Calculated properties

With ωB97M-V//r2SCAN+rVV10 with a CCSD(T) cluster correction, we obtain for the reaction MoO2(acac)* + H2 → MoHO2* + Hacac on amorphous Si3N4 with 4.3 NH2 and 4.3 NH per nm², carrying the product of N-H* + MoO2(acac)2 → N-MoO2(acac)* + Hacac (2.33 nm² cell) (remark: not checked against measurements; its edge-sharing tetrahedra may be unusually reactive; one patch of a glass that a learned potential made; the precursor's own reaction is doubtful; the reference surface relaxed to a lower form; the slab has a lower form) an ETS − E(separated reactants) of 1.55 eV and an energy of the adsorbed products relative to the separated reactants of 1.04 eV.